* the reaction BCl2* → BCl* + Cl* on Ru(0001) precovered with 23.6 B per nm², 1.02 nm² cell: optB88-vdW//rev-vdW-DF2 (remark: not checked against measurements; the surface itself rearranges; the layer has a lower arrangement that the search missed; the search may have missed a lower arrangement of the layer) reaction energy (each species adsorbed separately) -0.69 eV
* Mo(110), with half a layer of O in threefold hollows (2×1), reaction Hf(NMe2)4 → HfC6H18N3* + C2H6N* (Hf(NMe2)4 = tetrakis(dimethylamido)hafnium), 1.12 nm² cell: rev-vdW-DF2//r2SCAN+rVV10 (remark: not checked against measurements) reaction energy (from the separated reactants to the adsorbed products, with the surface annealed) -2.93 eV